Simulation summary

We ran ωB97X-D3(BJ) on gaseous GeHI3⁻ (doublet, anion of: triiodogermane) and found that its ZPVE is 0.251 eV, its minimum harmonic frequency ω_min is 15 cm^-1 and its highest vibrational frequency in the harmonic approximation is 2047 cm^-1.

When gaseous CaCl2⁺ (doublet, cation of: calcium dichloride) is calculated with ωB97X-D3(BJ), the ZPVE is 0.055 eV.

When gaseous SiMe(OEt)⁻ (doublet, anion of: ethoxo(methyl)silicon) is calculated with ωB97X-D3(BJ) (remark: more diffuse functions might bind the anion more; the ion is at best metastable), the ZPVE is 2.878 eV.

We ran ωB97X-D3(BJ) on gaseous P(NMe2)⁺ (doublet, cation of: (dimethylamido)phosphorus) and found that its ZPVE is 2.283 eV.